Calculated properties

Pt1 Zn3 [I4/mmm] | DFT (LDA) | density of states within about 0.2 eV of the Fermi level: 0.231 states/eV per atom | mean Fermi velocity: 9.773 10⁵ m/s